compound  space group  system  method  HSE06 electron effective mass along the lightest direction [m_0]  HSE06 electron effective mass along the heaviest direction [m_0]  assured HSE06 electron DOS effective mass [m_0]  N_v*K* (electrons, HSE06)  assured HSE06 conduction-band complexity factor  minimum same-k energy spacing from the lowest conduction band to the next near the conduction band minimum in HSE06 [eV]
monoclinic Lu6In5SbO18  Cm, No. 8  carriers: both  DFT-HSE06  0.62  5.30  1.04  1.3  1.3  1.2
half-Heusler ScNiSb  -  carriers: electrons  DFT-HSE06  0.60  0.60  2.09  6.5  6.5  1.78
monoclinic Sr2ZnMoO6 (strontium zinc molybdenum oxide)  P2_1/c, No. 14  carriers: electrons  DFT-HSE06  1.80  2.31  2.07  2.1  1.1  0.00
orthorhombic HfSnO4 (hafnium tin oxide)  Cmmm, No. 65  carriers: electrons  DFT-HSE06  0.34  0.43  0.36  1  1  2.09